Simulation summary

Compound; Case; Theory; Remark; Lowest-energy charge state throughout the 4H-SiC gap [e]
a regular C-C bond near the interface of SiO2 on the polar faces of 4H-SiC (model 4); 1.1 Å into the 4H-SiC from interface 1, the Si face, (0001), of 4H-SiC against SiO2; HSE06; "one site in one model; shallow levels aren't counted"; 0.00